* Pd2Ag2Zn (I4/mmm): SG4 DOS near E_F (about ±0.4 eV) 0.269 states/eV per atom
* Y2TaNbSi2 (P-4m2), neutral H interstitial, 24-atom cell: DFT-HSE06 DOS near E_F (about ±0.4 eV) 0.548 states/eV per atom